Computed values

a free-standing (001) film of 6 cation layers cut from antipolar orthorhombic (Pbca) Hf0.5Zr0.5O2, indexed on a 10.0 × 5.2 × 5.1 Å cell, Hf and Zr in alternate planes, bare by one-shot HSE06 on r2SCAN+rVV10 orbitals and geometries (remark: not checked against measurements; the k-mesh can miss a band edge) -> electron affinity (EA) based on the bulk conduction band edge, averaged over the top and bottom surfaces 2.31 eV
freestanding HfO2 membrane with (100) faces and 6 cation layers, derived from the monoclinic P21/c polymorph, uncovered surfaces, 2×1 periodic cell by HSE06 on r2SCAN+rVV10 geometries (remark: not checked against measurements; the k-mesh can miss a band edge) -> electron affinity (EA) based on the bulk conduction band edge, averaged over the top and bottom surfaces 3.02 eV
a free-standing (111) film of 6 cation layers cut from polar orthorhombic (Pca21) ZrO2, polar axis c, bare by r2SCAN+rVV10 (remark: not checked against measurements; the k-mesh can miss a band edge) -> electron affinity from the bulk CBM at the positive polar surface 2.13 eV, electron affinity from the bulk CBM at the negative polar surface 3.97 eV